Calculated properties

## CaO in the rock-salt structure with Be occupying 4 of the 16 Ca sites in the cell, one quasi-random cell, stress-free, space group P1, pseudocubic axes a ≤ b ≤ c
r²SCAN+rVV10 results
remark: not checked against measurements; includes local shifts around the defects
average polar displacement of Ca along a: 0.015 angstrom
mean polar off-centring of calcium along the b axis: 0.058 angstrom
avg. Ca polar shift ∥ c: 0.037 angstrom
P_ion (formal charges): 15.4 μC/cm²